DFT results

Calculations on a Pnma LaInO3 (110)/P63/mmc WSe2 (0001) stack with r2SCAN+rVV10 yield a minimum interfacial distance of 3.01 Å and an interface dipole potential of 0.08 eV.
Calculations on a HfNi2Si2 contact on BeTe (001) with r2SCAN with HSE06 band edges (remark: this method failed its lab check) yield a Schottky barrier Φ_n of 2.28 eV and a Schottky barrier Φ_p of 0.12 eV.
With r²SCAN, we obtain for Ru3Be on amorphous HfO2 (remark: a learned potential made the glass) a Φ_m of the separated electrode of 4.429 eV and an unrelaxed work of separation of 2.459 J/m^2.
With r2SCAN+rVV10, we obtain for the TiN (001)–TiO2-terminated BaTiO3 (001) (cubic perovskite structure) interface (remark: this method failed a lab check: a work of adhesion's change between two substrates) an ideal work of separation of 1.74 J/m^2, a metal–substrate work of adhesion W_a (not exceeding 2σ_metal) of 1.74 J/m^2 and a contact angle of 91 deg.
Calculations on NaTa0.5Nb0.5O3/K0.5Na0.5NbO3, coherently strained to (001)-oriented SrTiO3 with a dielectric-dependent hybrid with spin–orbit coupling (remark: this method failed a lab check: barrier for electrons) yield a CBM of K0.5Na0.5NbO3 relative to NaTa0.5Nb0.5O3 of -0.578 eV.
Calculations on a Fd-3m La2Zr2O7 (110)/Fm-3m Au (111) stack with r2SCAN+rVV10 (remark: this method missed its lab check) yield a total (electronic + ionic) dielectric constant of the film's bulk phase along the interface normal of 28.1 and a bulk high-frequency dielectric constant of the film material along the film normal of 4.48.
With HSE06 with spin–orbit coupling, we obtain for AlAsSb (Sb content 56.25%)/InAs, coherently strained to (001)-oriented InP a CBM of InAs relative to AlAs0.4375Sb0.5625 of -1.078 eV, a VBM of AlAs0.4375Sb0.5625 relative to InAs of -0.083 eV, a theoretical E_g(AlAs0.4375Sb0.5625) of 1.480 eV and a theoretical E_g(InAs) of 0.319 eV.
Calculations on a P63/mmc PtSb (10-10)/P63/mmc MoSe2 (0001) stack with r2SCAN+rVV10 (remark: this method failed a lab check: work of separation) yield an ideal work of separation of 0.35 J/m^2.